Task: estimate the DFT-r2SCAN result for CmCuZnAs₂ (space group P3m1).
Answer: Cm spin moment magnitude (with SOC) 6.58 Bohr magnetons and total spin mag. moment incl. SO coupling 6.83 μB per formula unit

Q: What does DFT-r2SCAN give for UN (space group R3̄m)?
A: The magnitude of the U spin magnetic moment with spin-orbit coupling is 1.39 Bohr magnetons.

Task: estimate the r²SCAN+rVV10 result for Na₂CeSnBr₈ (space group P2/m).
Answer: magnitude of the Ce spin magnetic moment with spin-orbit coupling 0.67 Bohr magnetons and total spin mag. moment incl. SO coupling 0.43 μB per formula unit

Q: What does r²SCAN+U give for Rb₃Mg₂PuCl₉ (space group P3̄m1)?
A: The magnitude of the Pu spin magnetic moment with spin-orbit coupling is 5.29 Bohr magnetons and the total spin mag. moment incl. SO coupling is 5.87 μB per formula unit.

Task: estimate the DFT-r2SCAN result for Pu2BrF4 (space group R-3m).
Answer: magnitude of the Pu spin magnetic moment with spin-orbit coupling 4.68 Bohr magnetons and total spin mag. moment incl. SO coupling 10.71 μB per formula unit

Task: estimate the DFT-r2SCAN result for ZnCm₂Po₂O₆(SO₄)₂ (space group P1̄).
Answer: Cm spin moment magnitude (with SOC) 6.19 Bohr magnetons

Q: What does r²SCAN+U give for Mn₃SnO₈ (space group P6₃mc)?
A: The magnitude of the Mn spin magnetic moment with spin-orbit coupling is 2.66 Bohr magnetons and the total spin mag. moment incl. SO coupling is 9.00 μB per formula unit.

Q: What does r²SCAN+rVV10 give for Pu3SeBr7 (space group P3m1)?
A: The magnitude of the Pu spin magnetic moment with spin-orbit coupling is 4.62 Bohr magnetons and the total spin mag. moment incl. SO coupling is 14.57 μB per formula unit.